First-principles data

Within DD-PBE0 on HSE06 geometries, the Cd interstitial in elemental silicon (charge +1, spin 1/2, about Td symmetry, nucleus: Si with 4 Si at 2.34 to 2.47 Å and 1 Cd at 2.54 Å, 2.54 Å from the atom with the most spin, mean of 4 alike) (remark: this charge is never the stable one; probably depends on the cell's size; the isotropic part lacks core polarization) is found to have a Fermi-contact hyperfine coupling a for silicon-29 of -55.4 MHz and a ²⁹Si dipolar hyperfine coupling T (A∥ = a_iso + 2T) of 0.65 MHz.
O on N's site in β-Si3N4 (P63/m) (charge -2, spin 1/2, on the N site with 3 Si at a mean 1.74 Å, about C1 symmetry, nucleus: Si with 4 N at 1.71 to 1.74 Å, 5.1 Å from the atom with the most spin) was studied in DD-PBE0 on HSE06 geometries (remark: this charge is never the stable one; the isotropic part lacks core polarization), where its Fermi-contact hyperfine coupling a for silicon-29 equals -29.2 MHz and its ²⁹Si dipolar hyperfine coupling T (A∥ = a_iso + 2T) equals -1.55 MHz.
Within PBEsol on HSE06 geometries, As on Si's site next to interstitial O in alpha-quartz SiO2 (P3221) (charge 0, spin 1/2, about C1 symmetry, nucleus: Si with 4 O at 1.61 to 1.62 Å, 2.98 Å from the atom with the most spin) (remark: the isotropic part lacks core polarization) is found to have a Fermi-contact hyperfine coupling a for silicon-29 of 6.63 MHz and a ²⁹Si dipolar hyperfine coupling T (A∥ = a_iso + 2T) of -0.65 MHz.
Within PBEsol on HSE06 geometries, a defect pair of interstitial C and the H interstitial in 4H-carborundum (4H polytype, charge 0, spin 1/2, about Cs symmetry, nucleus: Si with 4 C at 1.81 to 1.89 Å, 2.59 Å from the atom with the most spin, mean of 2 alike) (remark: the isotropic part lacks core polarization) is found to have a Fermi-contact hyperfine coupling a for silicon-29 of -83.9 MHz and a ²⁹Si dipolar hyperfine coupling T (A∥ = a_iso + 2T) of -7.00 MHz.
Within hybrid DFT (HSE06), a defect pair of N on the O site and an O vacancy in disilicon dinitride oxide (Cmc21) (charge 0, spin 1/2, about Cs symmetry, nucleus: Si with 4 N at 1.69 to 1.73 Å, 1.69 Å from the atom with the most spin, mean of 2 alike) (remark: the isotropic part lacks core polarization) is found to have a Fermi-contact hyperfine coupling a for silicon-29 of 32.2 MHz and a ²⁹Si dipolar hyperfine coupling T (A∥ = a_iso + 2T) of -1.10 MHz.